Computed values

r2SCAN+rVV10+SOC run on monoclinic Pt₂Te (platinum telluride) (C2/m), Pb-for-Pt substitution (8-fold site), 1 in every 24 substituted finished: N(E) within ~0.4 eV of EF = 0.446 states/eV per atom